At the the study of adsorption in HSE06+D4 (starting from r2SCAN's structures) level, a rhombohedral YOF(0001) slab shows a H₂O adsorption energy (HSE06+D4) of -0.61 eV, a NH₃ adsorption energy (HSE06+D4) of -0.67 eV and an E_ads(H₂O) − E_ads(NH₃) (HSE06+D4) of 0.05 eV. At the the study of adsorption in HSE06+D4 (starting from r2SCAN's structures) level, an AlVO₄(011̄) slab (P1̄, #2) shows a H₂O adsorption energy (HSE06+D4) of -1.62 eV, a NH₃ adsorption energy (HSE06+D4) of -1.82 eV and an E_ads(H₂O) − E_ads(NH₃) (HSE06+D4) of 0.20 eV. At the the study of adsorption in HSE06+D4 (starting from r2SCAN's structures) level, the (10-12) surface of Mg2VO3 (P-3m1) shows a H₂O adsorption energy (HSE06+D4) of -0.69 eV, a NH₃ adsorption energy (HSE06+D4) of -0.84 eV and an E_ads(H₂O) − E_ads(NH₃) (HSE06+D4) of 0.15 eV. At the the study of adsorption in HSE06+D4 (starting from r2SCAN+rVV10's structures) level, a chalcopyrite MgGeAs₂(110) slab shows a H₂O adsorption energy (HSE06+D4) of -1.39 eV.